Computed values

At the DFT (PBE) level, the Ag(Zn) defect in ilmenite-type zinc metagermanate (substituted fraction x = 1/8) shows an a of 5.064 angstrom, a lattice parameter c of 14.24 angstrom, an avg. dopant–NN distance (3 neighbors) of 2.182 angstrom and a volume change per atom of 1.915 %.
At the DFT (PBEsol) level, the Zr(Hf) defect in BaHfZn2 in P4/mmm (substituted fraction x = 1/8) shows a DOS near E_F (about ±0.4 eV) of 0.639 states/eV per atom.
At the MACE-MPA-0 (machine-learned potential) level, Si substituting for Hf (site 2 of 2) in Hf3ZrO8 in Pmm2 (1 in 6) shows a substitution energy of 2.98 eV.
According to DFT-LDA, a sheet of MoO2Br2 (molybdenum dioxydibromide) in Cc (2-layer slab) has an E_vac − E_VBM of 6.81 eV.
According to rSCAN, the F(O) defect in α-quartz silicon(IV) oxide in P3_121 (substituted fraction x = 1/18) (remark: doubtful: it includes the strain energy of another functional's geometry) has a substitution energy of 3.38 eV.
At the PET-MAD-S 1.6 (machine-learned potential) level, the N(C) defect (site 4 of 6) in MoSiC2 in P3m1 (substituted fraction x = 1/24) shows a substitution energy of -1.63 eV.
According to r2SCAN meta-GGA, a VW2Si6(110) slab in Immm (8.8 Å thin film) has a workfunction of 5.07 eV.
According to DFT (PBE), the V(Si)⁰ defect in Pb3Si2C in I-4m2 (30-atom host supercell, chemical potentials taken from the elemental phases) (remark: doubtful: it includes the strain energy of another functional's geometry) has an E_f of -1.09 eV.